First-principles data

Compound; Case; Method; Remark; Energy of the crystal that it was cut from relative to the bulk monoclinic (P21/c) phase [meV per cation]
unsupported 6-cation-layer HfO2 (110) slab cleaved from the tetragonal P42/nmc phase; orientation given for a 3.6 × 3.6 × 5.2 Å bulk cell, uncapped, in-plane lattice optimized within the film's symmetry, areas referred to the as-cut film; PBEsol on r2SCAN+rVV10 geometries; not checked against measurements; 134.8
a free-standing (111) film of 6 cation layers cut from polar orthorhombic (Pca21) ZrO2; polar axis c, bare; one-shot HSE06 on r2SCAN+rVV10 orbitals and geometries; not checked against measurements; 62.4